Computed values

HSE06 on r2SCAN geometries run on amorphous indium gallium oxide with an atomic In:Ga ratio of 1:1, In atom (bonded to 6 O; 2.80 Å from the defect) at an O vacancy with one H 3.2 Å away (charge -1; as H on metal; the missing O was bonded to 3 In and 1 Ga; the metals nearest to the vacant site are Ga at 1.7 Å, In at 1.8 Å, In at 2.5 Å, Ga at 3.6 Å and Ga at 3.7 Å) (remark: such values missed their lab check, which had only other elements; a learned potential made the glass; metals trap two of the electrons, and in HSE06 such forms are almost never as stable as charge +1) finished: ¹¹⁵In quadrupolar coupling constant C_Q = -185 MHz
HSE06 on r2SCAN geometries run on amorphous In-Zn oxide (In:Zn = 5:1), In atom (bonded to 5 O; 3.72 Å from the defect) at an O vacancy (charge +2; the missing O was bonded to 3 In; nearest metals In at 2.5 Å, In at 2.6 Å, In at 2.6 Å, In at 3.4 Å and In at 3.4 Å) (remark: such values missed their lab check, which had only other elements; a learned potential made the glass) finished: ¹¹⁵In quadrupolar coupling constant C_Q = -267 MHz
LAK on r2SCAN geometries run on amorphous In-Ga-Zn-O (In:Ga:Zn = 3:2:1), In atom (bonded to 5 O at 2.08 to 2.27 Å), pristine, quenched model 5 (remark: such values missed their lab check, which had only other elements; a learned potential made the glass) finished: ¹¹⁵In quadrupolar coupling constant C_Q = 283 MHz
r2SCAN with semicore states run on amorphous In-Zn oxide (In:Zn = 2:1), In atom (bonded to 5 O at 2.08 to 2.16 Å), defect-free, quenched sample 7 (remark: such values missed their lab check, which had only other elements; a learned potential made the glass) finished: ¹¹⁵In quadrupolar coupling constant C_Q = -87 MHz